First-principles data

When In3Al13S21 (space group Cm) is calculated with r2SCAN, the electrons per atom (filled shells, In 5s) is 1.9, the band centre from the valence band top (filled shells, In 5s) is -2.03 eV, the electrons per atom (filled shells, In 5p) is 0.8, the electrons per atom (filled shells, Al 3p) is 1.6, the electrons per atom (filled shells, S 3p) is 4.7 and the band centre from the valence band top (filled shells, S 3p) is -2.61 eV. When ZnScInTe3 (space group P21/m) is calculated with r2SCAN+rVV10, the electrons per atom (filled shells, Zn 3d) is 10, the band centre from the valence band top (filled shells, Zn 3d) is -7.71 eV, the electrons per atom (filled shells, Sc 3d) is 1.7, the band centre from the valence band top (filled shells, Sc 3d) is -2.57 eV, the electrons per atom (filled shells, In 5s) is 1.9 and the band centre from the valence band top (filled shells, In 5s) is -3.74 eV. We ran r2SCAN on Ti4C2BiSb (space group P-6m2) and found that its electrons per atom (filled shells, Bi 6p) is 3.5, its band centre from the Fermi level (filled shells, Bi 6p) is -3.91 eV, its electrons per atom (filled shells, Sb 5s) is 1.6, its band centre from the Fermi level (filled shells, Sb 5s) is -10.02 eV, its electrons per atom (filled shells, Sb 5p) is 3.6 and its band centre from the Fermi level (filled shells, Sb 5p) is -3.79 eV. When Cs2RbHgCl5 (space group Cmc21) is calculated with r2SCAN+rVV10, the electrons per atom (filled shells, Cs 5p) is 6.0, the band centre from the valence band top (filled shells, Cs 5p) is -6.16 eV, the electrons per atom (filled shells, Rb 4p) is 6.0, the band centre from the valence band top (filled shells, Rb 4p) is -8.81 eV, the electrons per atom (filled shells, Hg 5d) is 10 and the band centre from the valence band top (filled shells, Hg 5d) is -5.22 eV. We ran r2SCAN on KP2TeO8 (space group P-3) and found that its electrons per atom (filled shells, K 3p) is 6.0, its band centre from the valence band top (filled shells, K 3p) is -11.99 eV, its electrons per atom (filled shells, P 3p) is 1.1, its band centre from the valence band top (filled shells, P 3p) is -6.18 eV, its electrons per atom (filled shells, Te 5s) is 1.4 and its band centre from the valence band top (filled shells, Te 5s) is -9.70 eV. When Ag2Au2Ga3 (space group C2/m) is calculated with r2SCAN, the electrons per atom (filled shells, Ga 4p) is 2.3 and the band centre from the Fermi level (filled shells, Ga 4p) is -3.84 eV. We ran r2SCAN on YCu4As2 (space group P42/mnm) and found that its electrons per atom (filled shells, Y 4d) is 2.3, its band centre from the Fermi level (filled shells, Y 4d) is -3.41 eV, its electrons per atom (filled shells, Cu 3d) is 9.7, its band centre from the Fermi level (filled shells, Cu 3d) is -3.53 eV, its electrons per atom (filled shells, As 4s) is 1.6 and its band centre from the Fermi level (filled shells, As 4s) is -12.28 eV. When Zr2PdAu3Al2 (space group P3m1) is calculated with r2SCAN, the electrons per atom (filled shells, Al 3p) is 2.5 and the band centre from the Fermi level (filled shells, Al 3p) is -3.44 eV. When ZrFeSi (space group Pnma) is calculated with r2SCAN, the electrons per atom (filled shells, Zr 4d) is 3.2, the band centre from the Fermi level (filled shells, Zr 4d) is -2.42 eV, the electrons per atom (filled shells, Fe 3d) is 6.8, the band centre from the Fermi level (filled shells, Fe 3d) is -2.61 eV, the electrons per atom (filled shells, Si 3p) is 3.2 and the band centre from the Fermi level (filled shells, Si 3p) is -3.38 eV. When NiTeO4 (space group Imma) is calculated with r2SCAN+U+rVV10, the electrons per atom (filled shells, Ni 3d) is 8.2, the band centre from the valence band top (filled shells, Ni 3d) is -2.67 eV, the electrons per atom (filled shells, Te 5s) is 0.7, the band centre from the valence band top (filled shells, Te 5s) is -10.55 eV, the electrons per atom (filled shells, Te 5p) is 1.3 and the band centre from the valence band top (filled shells, Te 5p) is -6.30 eV. When C8H20Cl2CoN4O4 (space group P-1) is calculated with r2SCAN+rVV10, the electrons per atom (filled shells, N 2p) is 3.3, the band centre from the valence band top (filled shells, N 2p) is -5.41 eV, the electrons per atom (filled shells, H 1s) is 0.6, the band centre from the valence band top (filled shells, H 1s) is -5.84 eV, the electrons per atom (filled shells, Co 3d) is 7.3 and the band centre from the valence band top (filled shells, Co 3d) is -1.79 eV. When BaAg2Ga (space group P63/mmc) is calculated with r2SCAN, the electrons per atom (filled shells, Ba 5p) is 6.0, the band centre from the Fermi level (filled shells, Ba 5p) is -14.21 eV, the electrons per atom (filled shells, Ag 4d) is 9.8, the band centre from the Fermi level (filled shells, Ag 4d) is -5.09 eV, the electrons per atom (filled shells, Ga 4s) is 1.5 and the band centre from the Fermi level (filled shells, Ga 4s) is -6.33 eV. We ran r2SCAN on Cd2Nb2O7 (space group Ima2) and found that its electrons per atom (filled shells, Cd 4d) is 10, its band centre from the valence band top (filled shells, Cd 4d) is -6.06 eV, its electrons per atom (filled shells, Nb 4d) is 2.5, its band centre from the valence band top (filled shells, Nb 4d) is -3.73 eV, its electrons per atom (filled shells, O 2p) is 5.0 and its band centre from the valence band top (filled shells, O 2p) is -2.07 eV. We ran r2SCAN+U on Sr2MnCmO6 (space group P21/c) and found that its electrons per atom (filled shells, Mn 3d) is 4.8, its band centre from the Fermi level (filled shells, Mn 3d) is -4.15 eV, its electrons per atom (filled shells, Cm 6d) is 1.5, its band centre from the Fermi level (filled shells, Cm 6d) is -3.35 eV, its electrons per atom (filled shells, Cm 5f) is 6.9 and its band centre from the Fermi level (filled shells, Cm 5f) is -1.85 eV. When BiFeIO6 (space group P-31c) is calculated with r2SCAN, the electrons per atom (filled shells, Bi 6s) is 1.8, the band centre from the valence band top (filled shells, Bi 6s) is -9.55 eV, the electrons per atom (filled shells, Bi 6p) is 1.2, the band centre from the valence band top (filled shells, Bi 6p) is -5.40 eV, the electrons per atom (filled shells, Fe 3d) is 5.8 and the band centre from the valence band top (filled shells, Fe 3d) is -4.56 eV. When CrHfVO6 (space group P42nm) is calculated with r2SCAN+U, the electrons per atom (filled shells, O 2p) is 4.9 and the band centre from the valence band top (filled shells, O 2p) is -3.44 eV. When Er2Ni2In (space group Cmmm) is calculated with r2SCAN, the electrons per atom (filled shells, Er 5d) is 2.2, the band centre from the Fermi level (filled shells, Er 5d) is -2.37 eV, the electrons per atom (filled shells, Ni 3d) is 8.9, the band centre from the Fermi level (filled shells, Ni 3d) is -1.96 eV, the electrons per atom (filled shells, In 5s) is 1.2 and the band centre from the Fermi level (filled shells, In 5s) is -5.79 eV. When ZrV8W3 (space group P3m1) is calculated with r2SCAN, the electrons per atom (filled shells, Zr 4d) is 3.2, the band centre from the Fermi level (filled shells, Zr 4d) is -1.69 eV, the electrons per atom (filled shells, V 3d) is 4.0, the band centre from the Fermi level (filled shells, V 3d) is -1.59 eV, the electrons per atom (filled shells, W 5d) is 5.0 and the band centre from the Fermi level (filled shells, W 5d) is -2.10 eV. When CsSrUBr6 (space group P-31c) is calculated with r2SCAN+U, the electrons per atom (filled shells, Cs 5p) is 6.0, the band centre from the valence band top (filled shells, Cs 5p) is -8.71 eV, the electrons per atom (filled shells, U 6d) is 1.7, the electrons per atom (filled shells, U 5f) is 3.2, the band centre from the valence band top (filled shells, U 5f) is -0.06 eV and the electrons per atom (filled shells, Br 4p) is 5.5. We ran r2SCAN+rVV10 on In4GaBi3 (space group C2/m) and found that its electrons per atom (filled shells, In 5s) is 1.3, its band centre from the Fermi level (filled shells, In 5s) is -4.88 eV, its electrons per atom (filled shells, In 5p) is 1.7, its band centre from the Fermi level (filled shells, In 5p) is -3.60 eV, its electrons per atom (filled shells, Ga 4s) is 1.3 and its band centre from the Fermi level (filled shells, Ga 4s) is -5.66 eV. When YMnAl4 (space group Pmma) is calculated with r2SCAN, the electrons per atom (filled shells, Y 4d) is 2.2, the band centre from the Fermi level (filled shells, Y 4d) is -2.37 eV, the electrons per atom (filled shells, Mn 3d) is 6.0, the band centre from the Fermi level (filled shells, Mn 3d) is -2.10 eV, the electrons per atom (filled shells, Al 3p) is 2.2 and the band centre from the Fermi level (filled shells, Al 3p) is -3.45 eV. We ran r2SCAN on Bi14WO24 (space group P1) and found that its electrons per atom (filled shells, Bi 6s) is 1.7, its band centre from the valence band top (filled shells, Bi 6s) is -8.00 eV, its electrons per atom (filled shells, Bi 6p) is 1.4, its band centre from the valence band top (filled shells, Bi 6p) is -3.21 eV, its electrons per atom (filled shells, W 5d) is 3.2 and its band centre from the valence band top (filled shells, W 5d) is -4.54 eV. We ran r2SCAN on LaSc2Co9 (space group R-3m) and found that its electrons per atom (filled shells, La 5d) is 2.7, its band centre from the Fermi level (filled shells, La 5d) is -2.95 eV, its electrons per atom (filled shells, La 4f) is 0.3, its band centre from the Fermi level (filled shells, La 4f) is -1.97 eV, its electrons per atom (filled shells, Sc 3d) is 1.9 and its band centre from the Fermi level (filled shells, Sc 3d) is -2.23 eV. We ran r2SCAN on BaSnGeO5 (space group C2/c) and found that its electrons per atom (filled shells, Ge 4s) is 0.5, its band centre from the valence band top (filled shells, Ge 4s) is -6.82 eV, its electrons per atom (filled shells, Ge 4p) is 1.0, its band centre from the valence band top (filled shells, Ge 4p) is -3.61 eV, its electrons per atom (filled shells, O 2p) is 5.1 and its band centre from the valence band top (filled shells, O 2p) is -1.89 eV.